First-principles data

HSE06 hybrid DFT gives interstitial H near the interface of HfO2 on Si(001) (2.2 Å into the amorphous HfO2 from interface 1, the upper (001) face of Si against HfO2, bonded to 1 O at charge +1, bonded to 1 Hf + 1 Si at charge -1) (remark: one site in one model) a net spin moment (charge state +1) of 0.00 μB, a length of the H atom's shortest bond, to O (charge state +1) of 0.965 Å and an intrinsic atomic orbital (IAO) charge of the H atom (charge state +1) of 0.38 e.
HSE06 hybrid DFT gives oxygen vacancy (V_O) in the vicinity of the Si₄O₅N₂/Si(001) interface (4.3 Å into the amorphous Si4O5N2 from interface 1, at a site bonded to 2 Si) (remark: one site in one model) a net spin moment (charge state +1) of 1 μB, a shortest distance across the vacancy, Si-Si (charge state +1) of 4.02 Å and a largest Hirshfeld spin of one atom, on Si (charge state +1) of 0.62 μB.
HSE06 hybrid DFT gives Bi substitutional at the W site of freestanding single-layer 2H-WSe₂ (remark: the spin is unsure; such sites, shapes and spins missed their lab check) a net spin moment (charge +1) of 2 μB.
HSE06 hybrid DFT gives F-decorated O vacancy near the interface of amorphous HfO₂ on amorphous SiO₂ (1.2 Å into the amorphous HfO2 from interface 1) (remark: one site in one model) a net spin moment (charge state +1) of 0.00 μB, a length of the F atom's shortest bond, to Hf (charge state +1) of 2.134 Å and an intrinsic atomic orbital (IAO) charge of the F atom (charge state +1) of -0.51 e.
HSE06 hybrid DFT gives an O vacancy with added Cl near the interface of amorphous SiO2 on amorphous InGaZnO4 (1.6 Å into the amorphous SiO2 from interface 1) (remark: one site in one model) a net spin moment (charge state +1) of 0.00 μB, a length of the Cl atom's shortest bond, to Si (charge state +1) of 2.044 Å and an intrinsic atomic orbital (IAO) charge of the Cl atom (charge state +1) of -0.27 e.
HSE06 hybrid DFT gives a near-interface O vacancy with added NH, for a-HfO₂ on a-In₂O₃ (0.6 Å into the amorphous In2O3 from interface 1) (remark: one site in one model; the passivant doesn't stay bonded at the defect) a net spin moment (charge state +3) of 1 μB and a largest Hirshfeld spin of one atom, on N (charge state +3) of 0.58 μB.
HSE06 hybrid DFT predicts that substitutional defect Bi_Se in an unsupported 1T-PtSe₂ sheet one monolayer thick (remark: such sites, shapes and spins missed their lab check) has a net spin moment (charge +1) of 2 μB, a distance from the Bi atom to its nearest neighbour, Pt (charge +1) of 2.75 Å, a Bader charge of the Bi atom (charge +1) of 0.82 e, a net spin moment (charge 0) of 1 μB, a distance from the Bi atom to its nearest neighbour, Pt (charge 0) of 2.69 Å and a Bader charge of the Bi atom (charge 0) of 0.76 e.
HSE06 hybrid DFT predicts that an O vacancy plus added H and F near the interface between amorphous HfO₂ and the amorphous InGaZn₄O₇ beneath it (0.6 Å into the amorphous InGaZn4O7 from interface 1) (remark: one site in one model) has a net spin moment (charge state 0) of 0.00 μB.
HSE06 hybrid DFT predicts that a regular Si-Si bond with added 2 F near the interface of SiO2 on Si(001) (model 2) (1.9 Å into the Si from interface 1) (remark: one site in one model) has a net spin moment (charge state +2) of 0.00 μB.
HSE06 hybrid DFT predicts that a gallium dangling bond back-bonded to three nitrogen atoms near the interface of SiO₂ on polar Al₀.₂₅Ga₀.₇₅N faces (0.5 Å into the Al0.25Ga0.75N from interface 1, the metal face, (0001), of Al0.25Ga0.75N against SiO2) (remark: one site in one model) has a net spin moment (charge state +1) of 0.00 μB, a length of the Ga atom's shortest bond, to N (charge state +1) of 1.927 Å and an intrinsic atomic orbital (IAO) charge of the Ga atom (charge state +1) of 0.98 e.
HSE06 hybrid DFT gives a Ge dangling bond (backed by three Si) with added H near the interface of SiO2 on relaxed Si0.75Ge0.25(001) (0.6 Å into the Si0.75Ge0.25 from interface 2) (remark: one site in one model) a net spin moment (charge state 0) of 0.00 μB.
HSE06 hybrid DFT predicts that a Si dangling bond (backed by two N and one O) with added H near the interface of SiO2 on Si3N4 (0.7 Å into the amorphous Si3N4 from interface 2) (remark: one site in one model) has a net spin moment (charge state 0) of 0.00 μB.
HSE06 hybrid DFT gives Cu substitutional at the S site of freestanding single-layer 2H-WS₂ (remark: such sites, shapes and spins missed their lab check) a net spin moment (charge -1) of 2 μB, a distance from the Cu atom to its nearest neighbour, W (charge -1) of 2.60 Å and a Bader charge of the Cu atom (charge -1) of 0.08 e.
HSE06 hybrid DFT gives C in place of Si close to the boundary between the SiO₂ film and the 4H-SiC(1-100) substrate (2.8 Å into the 4H-SiC from interface 1, at a site bonded to 4 C) (remark: one site in one model) a net spin moment (charge state -2) of 0.00 μB, a length of the C atom's shortest bond, to C (charge state -2) of 1.588 Å and an intrinsic atomic orbital (IAO) charge of the C atom (charge state -2) of -0.26 e.
HSE06 hybrid DFT gives an O vacancy with added N near the interface of amorphous Al2O3 on amorphous InGaZnO4 (0.2 Å into the amorphous InGaZnO4 from interface 1) (remark: one site in one model) a net spin moment (charge state -1) of 0.00 μB, a length of the N atom's shortest bond, to Ga (charge state -1) of 1.852 Å and an intrinsic atomic orbital (IAO) charge of the N atom (charge state -1) of -1.23 e.
HSE06 hybrid DFT gives a dangling bond on a Si atom back-bonded to three Si atoms, with H added, near the interface between Al₂O₃ and Si(001) (0.6 Å into the Si from interface 2, the lower (001) face of Si against Al2O3) (remark: one site in one model) a net spin moment (charge state 0) of 0.00 μB.